Computed values

With rev-vdW-DF2, we obtain for AlH(CH3)2F adsorbed on Al-terminated Al3Ti(110) a minimum bond length from adsorbed-species fluorine to surface aluminum of 1.86 Å, a minimum bond length from adsorbed-species hydrogen to surface aluminum of 1.73 Å, a d(Al–C) in the adsorbate of 1.96 Å, a d(Al–F) in the adsorbate of 1.83 Å and a d(Al–H) in the adsorbate of 1.73 Å.
With HSE06, we obtain for SrHgSn (P6_3mc) (relaxed using the r2SCAN functional) (remark: its Fermi surface is small, so slight doping could change this greatly) a (ρ₀λ)_a, constant mean free path of 158 ×10⁻¹⁶ Ω m², a ρ₀λ product along c (constant mean free path approximation) of 251 ×10⁻¹⁶ Ω m² and a ratio λ/⟨σ⟩ of mean free path to direction-averaged conductivity (constant λ) of 181 ×10⁻¹⁶ Ω m².
Calculations on a chromium dopant on a titanium site in rhombohedral barium titanate with DD-RSH-CAM (remark: this charge state isn't settled) yield a minimum Cr–O interatomic distance in charge state +2 of 1.62 Å, a distance of the Cr atom from the lattice site, charge +2 of 0.25 Å, a minimum Cr–O interatomic distance in charge state +1 of 1.69 Å, a distance of the Cr atom from the lattice site, charge +1 of 0.21 Å, a minimum Cr–O interatomic distance in charge state -1 of 2.01 Å and a distance of the Cr atom from the lattice site, charge -1 of 0.11 Å.
Calculations on the reaction Ru(chd)(CO)3 → RuC9H8O3(NH2)* (in which the surface's Si-N bond parts, with what it took from the surface in brackets; Ru(chd)(CO)3 = tricarbonyl(1,3-cyclohexadiene)ruthenium) at a full inhibitor layer of butanal (bound by butanal → C4H8O*; 0.9 per nm²) on a-Si3N4 surface bearing 4.3 NH2 groups and 4.3 NH groups per nm² (supercell area 1.16 nm², p_gas = 10 Pa) with transition-state theory on r²SCAN+rVV10 (remark: not checked against measurements; its edge-sharing tetrahedra may be unusually reactive; one patch of a glass that a learned potential made; the product can fall back, so it assumes a further step that takes 1 s; the slab has a lower form; with estimated vibrations) yield a log10 of net reaction events per site per second at 150 °C, disregarding competing reactions of -17.3, a log10 of net reaction events per site per second at 250 °C, disregarding competing reactions of -17.1 and a log10 of net reaction events per site per second at 350 °C, disregarding competing reactions of -16.9.
Calculations on Si solute at the (20-21)[1-210] STGB in hcp Ru (replacing Ru, 1.39 solute atoms per nm²) with r2SCAN yield a nearest-neighbour Si–Ru spacing (minimum) of 2.39 Å, a Bader charge of the Si solute of 0.48 e and a solute-induced expansion normal to the boundary (relative to the clean boundary) of -0.02 Å.
With ωB97M-V//ωB97X-D3(BJ), we obtain for the gas-phase ligand exchange Cu(iPr-amd) + SiH3N(CH3)2 → Cu(N(CH3)2) + SiH3N(C(CH3)(NCH(CH3)2))(CH(CH3)2) (iPr-amd: N,N'-diisopropylacetamidinate) an Eckart transmission coefficient for the highest-energy transition state at 100 °C of 1, an Eckart transmission coefficient for the highest-energy transition state at 200 °C of 1, an Eckart transmission coefficient for the highest-energy transition state at 300 °C of 1 and an Eckart transmission coefficient for the highest-energy transition state at 400 °C of 1.
With RPBE on r²SCAN geometries, we obtain for K_Ta in a-TaN (sample mean, one value per site) (remark: not checked against measurements; a learned potential made the glass; other atoms move most in some hops; some hops don't start from their lowest state; some hops differ from the host atom's; only 1 site gave a value; sites were chosen for an easy hop of the host's atom) an E_a(vacancy hop) − E_a(Ta self-hop), from barrier difference minus vacancy binding of -1.89 eV.
Calculations on the net ALD reaction IrF6(g) + 3/2 SiH4(g) → Ir(s) + 3 H2(g) + 3/2 SiF4(g) with rev-vdW-DF2 (remark: this method missed its lab check, putting depositions too far uphill) yield a ΔE_el for the reaction of -13.72 eV, a Gibbs free energy of reaction at 200 °C and 1 bar partial pressure of each gas of -14.79 eV, a Gibbs free energy of reaction at 300 °C and 1 bar partial pressure of each gas of -15.00 eV and a Gibbs free energy of reaction at 400 °C and 1 bar partial pressure of each gas of -15.21 eV.
Calculations on Zr5InPb3 (P6_3/mcm) (relaxed using the r2SCAN functional) with HSE06 + Boltzmann transport with a constant mean free path (remark: not checked against measurements) yield a Δρ_⊥/ρ_0 (orbital, averaged over three axes, Bλ = 100 T·nm) of 4.0 %, a Δρ_⊥/ρ_0 (orbital, averaged over three axes, Bλ = 1000 T·nm) of 68 %, a longitudinal orbital MR (three-axis average, field × mean free path = 100 T nm) of 1.7 % and a longitudinal orbital MR (three-axis average, field × mean free path = 1000 T nm) of 21 %.
Calculations on an O atom (bonded to 2 In and 2 Zn; 3.16 Å from the defect) at interstitial H (charge -1; as H on metal; nearest metals Zn at 1.7 Å, In at 1.8 Å, Zn at 2.9 Å, In at 3.2 Å and Ga at 3.3 Å) in reduced-density amorphous InGaZnO4 (ρ = 4.75 g cm⁻³) with r2SCAN (remark: such values missed their lab check; a learned potential made the glass; usually not the lowest form at this charge) yield a ¹⁷O quadrupole coupling constant (C_Q) of 1.54 MHz and an EFG asymmetry parameter η of 0.13.
With HSE06, we obtain for the copper interstitial in rutile tin dioxide (lowest-energy state along the hop path) (remark: the supercell may bias an open shell's anisotropy; not checked against measurements) a lowest principal value of the force dipole tensor at defect charge q = +2, Fermi level at the top of the valence band (positive when it dilates the crystal) of 5.6 eV, an elastic dipole tensor, middle principal component, q = +2, E_F at VBM, positive if the defect expands the lattice of 10.4 eV and a largest principal elastic dipole component, q = +2, Fermi level referenced to and set at the VBM (positive sign for lattice dilation) of 14.7 eV.
Calculations on Gd-substituted wurtzite GaN (16.7% cation-site substitution) ((0001) growth plane, +2% biaxial strain, one quasi-random Ga40Gd8N48 simulation cell, free of domain walls) with r²SCAN+rVV10 (remark: this method missed its lab check) yield a d33,f (clamped film, out-of-plane) of 5.97 pm/V.
With HSE06 ΔSCF, we obtain for an O atom (bonded to 2 Si at 1.62 Å with an angle of 147°; 3.4 Å from the defect's centre; 2.5 Å into the amorphous SiO2 from the Si/SiO2 interface at the channel's upper face) at a Si dangling bond (backed by two Si and one O) with added CH3 (charge 0; 0.2 Å into the amorphous SiO2 from the Si/SiO2 interface at the channel's upper face) in a stack of HfO2/SiO2 bilayer on (001) silicon (remark: atoms' shifts narrowly missed their lab check; one small model of the interface) an O 1s binding energy shift with respect to the same atom without the defect of 0.00 eV.
Calculations on an O vacancy with added H near the interface of amorphous Al2O3 on β-Ga2O3(-201) (at a depth of 1.1 Å in amorphous Al2O3 from interface 1) with TASK (remark: one site in one model; shallow levels aren't counted; the passivant doesn't stay bonded at the defect; a nearby site is lower; a lower state of another sort isn't counted) yield a stable charge with the Fermi level at the VBM of β-Ga2O3 of 3 e and a stable charge with the Fermi level at the CBM of β-Ga2O3 of 1 e.
With RPBE//rev-vdW-DF2, we obtain for Ti(CH3NCH2)(N(CH3)2) adsorbed on Si-terminated TiSi(210) (axes b < c < a) (remark: the same calculation in rev-vdW-DF2 missed its lab check) a formation energy referenced to solid Ti and gas-phase CH4, NH3 and H2 of 3.89 eV.
With LDA on r²SCAN+rVV10 geometries, we obtain for Y_Hf–V_O pair at the 180° (010) DW in polar o-phase Hf0.5Zr0.5O2 (Pca2_1) (X_2^- mode changes sign across the DW, polar layers unshifted (locally Pbca), [001] layered cation ordering, q = +1, pair at (0, 0, 0) and (-0.25, -0.25, -0.25) in the nonpolar reference cell, O_3c site, 1 pair/53 Å² of DW, DW motion by O shifts across the cation plane) (remark: not checked against measurements; a lower path may be missing; a well on the path isn't counted; uncorrected for its images' field, which can attract the wall) a maximum cumulative energy rise as the domain wall passes the defect, easier direction of 0.838 eV and an overall energy barrier for the domain wall to pass the defect, harder direction of 1.588 eV.
Calculations on gaseous Ti(OMe)3(SMe)⁻ (doublet, anion of: (methanethiolato)trimethoxotitanium) with ωB97X-D3(BJ) yield a ZPE of 4.400 eV.
With DD-r²SCAN, we obtain for an oxygen self-interstitial next to a silicon dopant on a hafnium site in ferroelectric orthorhombic hafnium oxide (most stable configuration of each charge state) (remark: the supercell may bias an open shell's anisotropy; not checked against measurements) a lowest principal value of the force dipole tensor at defect charge q = +1, Fermi level at the top of the valence band (positive when it dilates the crystal) of -1.2 eV, an elastic dipole tensor, middle principal component, q = +1, E_F at VBM, positive if the defect expands the lattice of 2.8 eV and a largest principal elastic dipole component, q = +1, Fermi level referenced to and set at the VBM (positive sign for lattice dilation) of 18.1 eV.
With HSE06 ΔSCF on r²SCAN+rVV10 geometries, we obtain for a C atom (bonded to 2 H, N and C, and to Zr of the surface) of intact adsorbed Hf(NEtMe)4 on bare (-111) surface of monoclinic ZrO2 (adsorption density 0.75 nm⁻²) (remark: not checked against measurements) a carbon 1s core-electron binding energy shift (ΔCEBE) from C bonded to 2 H, N and C in gaseous tetrakis(ethylmethylamino)hafnium of -0.07 eV.
Calculations on a single Ru adatom on a single pseudomorphic layer of Au on W(110) with transition-state theory on PBEsol with r²SCAN+rVV10's prefactor (remark: not checked against measurements; the added element's arrangement is assumed; the prefactor is assumed, and may be tenfold off) yield a rate constant k_ex(25 °C) per path for exchange with a surface atom of 6.3 s⁻¹, a rate constant k_ex(100 °C) per path for exchange with a surface atom of 1300 s⁻¹, a rate constant k_ex(250 °C) per path for exchange with a surface atom of 620000 s⁻¹ and a rate constant k_ex(400 °C) per path for exchange with a surface atom of 1.8e+07 s⁻¹.
With r2SCAN, we obtain for a Ga atom (bonded to 4 O; to 5 O without the defect; 2.28 Å from the defect) at an O vacancy holding one H (charge +1; as H on metal; the missing O was bonded to 3 Ga; nearest metals Ga at 1.8 Å, Ga at 2.0 Å, Ga at 2.3 Å, Ga at 3.1 Å and Ga at 3.2 Å) in non-crystalline Ga2O3 (remark: such values missed their lab check; a learned potential made the glass) a C_Q (e²qQ/h) of ⁷¹Ga of 28.5 MHz and an EFG asymmetry parameter η of 0.38.
With r²SCAN-D4//ωB97X-D3(BJ), we obtain for the precursor complex in the gas-phase ligand metathesis of RhF6 with AlH(CH3)2 giving RhHF5 and Al(CH3)2F (S = 3/2) (remark: not checked against measurements) a relative enthalpy ΔH at 298 K (isolated reactants taken as zero) of -305.9 kJ/mol.
With rev-vdW-DF2, we obtain for the surface reaction CHCCHC(ads) + O(ads) → CCHCC(ads) + OH(ads) on Co(0001) (remark: this method missed its lab check) an activation energy relative to the separately adsorbed reactants of 1.58 eV.
With ωB97M-V/C-PCM//B3LYP-D4, we obtain for the aqueous cleavage of the Ge-Ge bond of Ge(OH)2-Ge on an edge of a ten-atom cage cut from germanium and capped with H, as on a (100) face (a cluster model of germanium) by HF (associative pathway, 3 additional explicit waters, etchant concentration 1 mol/L) (remark: this method missed its lab check; in ωB97M-V/SMD it lies below a neighboring minimum, so is no barrier from that side) a G(TS3, H transfer) − G(isolated reactants) at 25 °C of 123.9 kJ/mol and a G(TS4) − G(separated reactants) for H transfer at 25 °C of 117.5 kJ/mol.
With HSE06, we obtain for C at an interstitial site near the interface between (1-100)-oriented 4H-SiC and its SiO2 overlayer (5.7 Å into the amorphous SiO2 from interface 1, bonded to 1 O + 1 Si at charge +2, bonded to 1 O + 2 Si at charge -2, Fermi level at the VBM of 4H-SiC, against graphite) (remark: one site in one model; not checked against measurements) a formation energy, charge state +1 of 3.68 eV.
Calculations on the (0001) lamella of four cubic-stacked layers in cadmium (Cd) (P6_3/mmc) (both boundaries taken together) with r2SCAN (remark: not checked against measurements) yield a fault energy per unit area of 121 mJ/m² and an unrelaxed fault energy of 121 mJ/m².
Calculations on NMe3 adsorbed on bare cubic TaN(100), distorted (adsorbed without dissociation, 0.65/nm²) with r²SCAN+rVV10 (remark: the thin slab distorts; the surface is metastable, as it has a lower form) yield a q_ads (Bader, net) of 0.00 e and a ΔΦ of -0.63 eV.
Calculations on SrAg5 (P6/mmm) with r²SCAN with spin–orbit coupling (remark: not checked against measurements) yield a square of the intraband plasma energy along the a axis of 29.7 eV² and a square of the intraband plasma energy along the c axis of 66.0 eV².
With r²SCAN+rVV10//rev-vdW-DF2, we obtain for the reaction Al(CH3)3Cl* → Al(CH3)3* + Cl* on Rh(211) (remark: the same calculation in rev-vdW-DF2 missed its lab check; a pose with a barely broken bond is lower; the saddle is mainly another motion than the bond's breaking; the slab's lower magnetic state isn't used; further bonds break past the saddle) a forward barrier E_a,fwd, referenced to the adsorbed reactant of 0.22 eV.
Calculations on the gas-phase DI channel e⁻ + WF2(OH) → 2e⁻ + WF(OH)⁺ + F with r²SCAN-D4//ωB97X-D3(BJ) (remark: not checked against measurements; a ground state's spin is unsure) yield a thermodynamic threshold energy at 0 K of 13.05 eV.
Calculations on B2 AuCd with LAK (remark: not checked against measurements; the lattice has imaginary phonons at 295 K in one or more functionals) yield a Sharvin conductance per unit area through the (001) plane of 0.808 ×10¹⁵ S/m², a Sharvin conductance per unit area through the (110) plane of 0.793 ×10¹⁵ S/m², a Sharvin conductance per unit area through the (111) plane of 0.824 ×10¹⁵ S/m² and an average Sharvin conductance per unit area over all plane orientations of 0.803 ×10¹⁵ S/m².
Calculations on a Si atom (bonded to 3 O and C) of intact adsorbed Si(nPr)(OMe)3 on pristine Cu(111) (adsorption density 0.67 nm⁻²) with PBEsol ΔSCF on r²SCAN+rVV10 geometries (remark: not checked against measurements) yield a core-level Si 2p3/2 binding-energy shift (relative to Si bonded to 3 O and C in gaseous Si(nPr)(OMe)3, after adding the adsorbate-free surface's work function) of 0.04 eV.